amorphous InGaZnO4 with 6.9 OH per nm², surface Ga atom (bonded to 4 O, and to Cl of the adsorbate; 1.0 Å below the adsorbate-free surface's top heavy atom) beside the adsorbed product of the step O-H* + TiCl4 → O-TiCl3* + HCl, coverage 0.86 per nm² by PBEsol ΔSCF on r²SCAN+rVV10 geometries (remark: its lab check passed, but had no case like this; one small patch, and a learned potential made the glass; the surface is metastable, as it has a lower form; its calibration, in a metal, may not carry over; the product may have lower forms) => E$_{B}$(Ga 2p3/2) (adsorbate-free surface E$_{vac}$ = 0, calibrated to one experimental line) 1122.05 eV
gaseous GaCl2(OSiH3)⁻, doublet, anion of: dichloro(siloxo)gallium by ωB97X-D3(BJ) => highest Hirshfeld atomic spin density on any Cl atom 0.11, Hirshfeld spin population on the siloxo ligand 0.08
loss of one H atom from adsorbed W(OH) to the W(110) surface, leaving WO* and H* by rev-vdW-DF2 => breaking O-H bond distance at the TS 1.26 angstrom, ν$_{imag}$ of the transition state (magnitude, slab frozen) 1480 cm⁻¹, q$_{ads}$(TS), net Bader charge -0.46 e, ZPE correction to the forward barrier -0.14 eV
low quartz (silica), hydrogen-nitrogen pair (H$_{\mathrm{i}}$–N$_{\mathrm{O}}$), charge 0, atom: O with 2 Si at 1.62 Å, 2.3 Å from the defect by HSE06 ΔSCF on r²SCAN geometries (remark: such values missed their lab check) => binding-energy shift of the O 1s photoemission peak from its position in the defect-free material 0.15 eV
reaction Co(CH3CH(CH2)CH3)Cl* + H* → CoCl* + CH3CH(CH3)CH3* on Al/Co-terminated CoAl(110) by harmonic transition-state theory on RPBE//rev-vdW-DF2 (remark: the program warned about an electronic state) => log10 of the forward reaction rate per site in s⁻¹ at unit coverages and 200 °C 9.0, log10 of the forward reaction rate per site in s⁻¹ at unit coverages and 300 °C 9.9, log10 of the forward reaction rate per site in s⁻¹ at unit coverages and 400 °C 10.6, 300 °C reverse rate constant per site at unit coverages, log10(k/s⁻¹) 1.4
wet-etch step in which aqueous HF$_{2}$⁻ cleaves SiF$_{3}$-H at the Si-H bond, 3 additional explicit H₂O, etchant at 1 mol L⁻¹, associative reaction path by DLPNO-CCSD(T)/CBS//B3LYP-D4 plus ωB97M-V/SMD solvation (remark: this method missed its lab check) => free energy of the pre-reaction complex with respect to the isolated reactants at 25 °C 32.0 kJ mol⁻¹, ΔG for forming the first intermediate, an adduct, from the separate reactants at 25 °C -18.1 kJ mol⁻¹, ΔG(TS2) vs. separated reactants (Si–F formation, 2 H transfers, 25 °C) 6.4 kJ mol⁻¹, Gibbs energy ΔG of the 2nd intermediate (addition complex) relative to the infinitely separated reactants at 25 °C -2.0 kJ mol⁻¹, Gibbs energy of the third transition state relative to the separated reactants (Si-H breaks and H transfer, 25 °C) 9.6 kJ/mol, relative free energy of the product complex (PC) at 25 °C, with the sum of the isolated reactants set to zero -137.2 kJ mol⁻¹
step MoF$_{6}$* + B* → MoF$_{5}$* + BF* on Mo(110) with a preadsorbed B coverage of 23.2 nm⁻², periodic surface cell of 1.12 square nanometres by harmonic transition-state theory on optB88-vdW//rev-vdW-DF2 (remark: the same calculation in rev-vdW-DF2 missed its lab check on clean surfaces' barriers; a ligand has nearly left the adsorbed molecule; only an estimate, as no saddle converged) => 300 °C reverse rate constant per site at unit coverages, log10(k/s⁻¹) -2.4
m-hafnium oxide, vacancy-titanium pair (Vac$_{\mathrm{O}}$–Ti$_{\mathrm{Hf}}$), charge -2, spin 1, on the O site with 4 Hf at a mean 2.20 Å, about C1 symmetry, nucleus: Hf with 7 O at 2.07 to 2.26 Å, 3.39 Å from the atom with the most spin by HSE06 (remark: hardly checked against measurements for such a metal; the isotropic part lacks core polarization) => ¹⁷⁷Hf Fermi contact hyperfine interaction 3.60 MHz, axial hyperfine constant b of hafnium-177 with A∥ = a + 2b -0.12 MHz